DFT results

AlHCl$_{2}$(ads) → AlHCl(ads) + Cl(ads) on Al-terminated Ni$_{2}$Al$_{3}$(10$\bar{1}$1) by rev-vdW-DF2 => length of the breaking Al-Cl bond in the transition state 3.14 Å, magnitude of the imaginary vibrational wavenumber at the saddle point, slab kept rigid 44 1/cm, q$_{ads}$(TS), net Bader charge -1.50 e, ZPE correction to E$_{a}$,fwd 0.00 eV
Al(CH$_{3}$)$_{2}$Cl* → Al(CH$_{3}$)$_{2}$* + Cl* step on Al/Ni-terminated NiAl(110) carrying 2.4 preadsorbed acetylacetonate (acac) ligands per nm², 1.64 nm² cell, acac: acetylacetonate by rev-vdW-DF2 (remark: the saddle has no imaginary mode on a rigid slab) => length of the breaking Al-Cl bond in the transition state 2.65 Å, q$_{ads}$(TS), net Bader charge -0.18 e, ZPE correction to E$_{a}$,fwd -0.01 eV